According to r2SCAN+rVV10, Ru4O5 (Cmcm) has a theoretical band gap E_g of 0.00 eV.